Simulation summary

| Formula | Case | Theory | Remark | Result |
|---|---|---|---|---|
| amorphous 3:1:2 indium-gallium-zinc oxide | 11 O atoms (those within 4 Å of the defect) at interstitial H (charge -1; as H on metal; nearest metals In at 1.8 Å, Zn at 2.0 Å, Ga at 2.7 Å, In at 2.8 Å and Zn at 2.9 Å) | DFT-r2SCAN | not checked against measurements; a learned potential made the glass; usually not the lowest form at this charge; includes a lasting rearrangement of the glass; without the cell's charged background, about 0.2 eV higher per unit of positive charge | mean O 1s ΔBE (initial state, same atoms, defective minus defect-free) -0.04 eV |
| amorphous HfO2 on amorphous InGaZnO4 | model's 2 O atoms bonded to three Hf and one In in the amorphous HfO2 in a stack | PBEsol on HSE06 geometries | atoms' shifts narrowly missed their lab check; one small model of the interface | site-averaged O 1s XPS binding energy shift from the mean peak position inside the amorphous HfO$_{2}$ (initial-state approximation) 0.62 eV; lowest initial-state O 1s BE shift with respect to the average line position inside the a-HfO$_{2}$ 0.45 eV; max. initial-state O 1s BE shift (vs. mean BE inside the a-HfO$_{2}$) 0.78 eV |
| amorphous 4:2:3 indium-gallium-zinc oxide | 14 O atoms (those within 4 Å of the defect) at an O vacancy (charge 0; the missing O was bonded to 2 In and 2 Zn; nearest metals Zn at 1.8 Å, In at 1.9 Å, Zn at 2.1 Å, In at 2.4 Å and Ga at 3.4 Å) | DFT-r2SCAN | not checked against measurements; a learned potential made the glass | mean O 1s ΔBE (initial state, same atoms, defective minus defect-free) 0.10 eV |
| amorphous InGaO_x (In/Ga = 1/2) | 16 non-hydroxyl O atoms (those within 4 Å of the defect) at interstitial H (charge +1; as a hydroxyl; nearest metals Ga at 2.6 Å, Ga at 2.6 Å, Ga at 2.7 Å, Ga at 3.1 Å and In at 3.3 Å) | DFT-r2SCAN | not checked against measurements; a learned potential made the glass; includes a lasting rearrangement of the glass; without the cell's charged background, about 0.2 eV higher per unit of positive charge | mean O 1s ΔBE (initial state, same atoms, defective minus defect-free) 0.17 eV |
| amorphous GaZnO_x (Ga/Zn = 5/1) | 11 non-hydroxyl O atoms (those within 4 Å of the defect) at interstitial H (charge +1; as a hydroxyl; nearest metals Ga at 2.3 Å, Zn at 2.3 Å, Ga at 2.7 Å, Ga at 3.0 Å and Ga at 3.6 Å) | DFT-r2SCAN | not checked against measurements; a learned potential made the glass; without the cell's charged background, about 0.2 eV higher per unit of positive charge | mean O 1s ΔBE (initial state, same atoms, defective minus defect-free) -0.07 eV |
| amorphous InZnO_x (In/Zn = 2/1) | 13 O atoms (those within 4 Å of the defect) at an O vacancy holding one H (charge +1; as H on metal; the missing O was bonded to 2 In and 2 Zn; nearest metals Zn at 1.8 Å, Zn at 2.0 Å, In at 2.1 Å, In at 3.0 Å and In at 3.7 Å) | DFT-r2SCAN | not checked against measurements; a learned potential made the glass; includes a lasting rearrangement of the glass; without the cell's charged background, about 0.2 eV higher per unit of positive charge | mean O 1s ΔBE (initial state, same atoms, defective minus defect-free) 0.14 eV |
| amorphous Ga-Zn oxide (Ga:Zn = 1:5) | 12 O atoms (those within 4 Å of the defect) at an O vacancy (charge +2; the missing O was bonded to 4 Zn; nearest metals Zn at 2.3 Å, Zn at 2.4 Å, Zn at 2.6 Å, Zn at 3.3 Å and Zn at 3.4 Å) | DFT-r2SCAN | not checked against measurements; a learned potential made the glass; without the cell's charged background, about 0.2 eV higher per unit of positive charge | mean O 1s ΔBE (initial state, same atoms, defective minus defect-free) 0.18 eV |
| amorphous 1:1:4 indium-gallium-zinc oxide | 11 O atoms (those within 4 Å of the defect) at an O vacancy holding one H (charge -1; as H on metal; the missing O was bonded to 1 In and 3 Zn; nearest metals Zn at 1.7 Å, Zn at 1.9 Å, Zn at 2.0 Å, In at 2.4 Å and Zn at 3.6 Å) | DFT-r2SCAN | not checked against measurements; a learned potential made the glass; it may ionize in a larger cell; metals trap two of the electrons, and in HSE06 such forms are almost never as stable as charge +1; includes a lasting rearrangement of the glass; without the cell's charged background, about 0.2 eV higher per unit of positive charge | mean O 1s ΔBE (initial state, same atoms, defective minus defect-free) -0.17 eV |